First-principles data

With PET-OMat-S (machine-learned potential), we obtain for Ta4Pt5 [I4/mmm] a formation energy of -0.54 eV/atom.
With PET-OMat-S (machine-learned potential), we obtain for Cu3PS4 (copper(I) tetrathiophosphate) [I-42m] a formation energy of -0.28 eV/atom.
Calculations on Zr3VMoC5 [Cm] with r2SCAN+SOC (remark: doubtful: it includes the strain energy of another functional's geometry) yield a formation energy of -0.66 eV/atom.
With r2SCAN, we obtain for cubic rubidium nickel trifluoride [Pm-3m] a formation energy of -2.63 eV/atom.